cesium potassium gold fluoride (Cs2KAuF6) (P4/m) by r2SCAN+rVV10 => formation energy -2.36 eV/atom
NaB3O5 (Cc) by PBE => formation energy -2.36 eV/atom [measured: NaB3O5 (monoclinic, P21/c): formation enthalpy = -2299.1 kJ/mol (298 K)]
ScCo4B4 (P42/nmc) by PBE => magnetic moment 0.00 μB/atom
sodium oxide (Na2O2) (P-62m), start: r²SCAN by G0W0@r2SCAN => least direct gap by G0W0 from r2SCAN 6.44 eV, excess of the least direct gap over the band gap by G0W0 from r2SCAN 0.45 eV
rhombohedral Pb2ScTaO6 by r2SCAN => density 8.98 g/cm³, energy above competing phases 12 meV/atom, cohesive energy 6.06 eV/atom
NaSrAu2 intermetallic (Cmcm), NSP calculation by PBE => formation energy -0.52 eV/atom
rubidium manganese selenide (Rb2Mn7Se8) (C2) by r2SCAN+rVV10 => volume 28.6 Å³/atom
thallium yttrium tin sulfide (TlYSn2S4) (R3m) by r2SCAN => formation energy -1.05 eV/atom